[SevenNet-l3i5 (machine-learned potential)] HfMoN2 (P-3m1): B0 = 349 GPa
[PBEsol] Ni: B0 = 225 GPa; vs experiment: bulk modulus = 190 GPa (adiabatic)
[MACE-MPA-0+D3(BJ) (machine-learned potential)] cadmoselite (CdSe): B0 = 44 GPa; vs experiment: bulk modulus = 53.2 GPa (ultrasonics)
[LDA] pyrite-type PdSe2: B0 = 107 GPa
[SevenNet-l3i5 (machine-learned potential)] TaMoN2 (P-3m1): B0 = 237 GPa
[LDA] CdGa2S4 (Fd-3m): B0 = 87 GPa
[PET-OMat-S (machine-learned potential)] Ga2AlAsSb2 (Imm2): B0 = 50 GPa
[SevenNet-0 (machine-learned potential)] WMo2N3 (P-3m1): B0 = 374 GPa
[LDA] Be2C (Fm-3m): B0 = 216 GPa
[LDA] tetragonal BiOBr: B0 = 51 GPa
[PBE+D3(BJ)] CdTe: B0 = 40 GPa; vs experiment: bulk modulus = 42.4 GPa (cubic, 298 K)
[PET-OMAD-S (machine-learned potential)] ordered Nb0.5Ta0.5TiSi2 (Pmmm): B0 = 150 GPa